Calculated properties

| compound | space group | functional | ΔHf [eV atom⁻¹] |
|---|---|---|---|
| CoInLa4Sn | Cmcm | r2SCAN | -0.45 |